baddeleyite-type hafnium(IV) oxide, defect pair of strontium substituting for hafnium and an oxygen vacancy, charge -1, spin 1/2, on the O site with 3 Hf at a mean 2.08 Å, about C1 symmetry, nucleus: Sr with 6 O at 2.27 to 2.54 Å, part of the defect, 3.74 Å from the atom with the most spin / PBEsol on HSE06 geometries (remark: the isotropic part lacks core polarization) / isotropic ⁸⁷Sr hyperfine coupling constant -62.8 MHz / axial hyperfine constant b(⁸⁷Sr) (with A∥ = a + 2b) -6.46 MHz